Computed values

| formula | symmetry | functional | enthalpy of formation [eV/atom] | experimental value |
|---|---|---|---|---|
| Na2CdGe2Se6 | Cc | HSEsol | -0.69 | - |
| alpha-Nb2C | Pnma | GGA-PBEsol | -0.56 | Nb2C (β): formation enthalpy -195 kJ/mol (298.15 K) |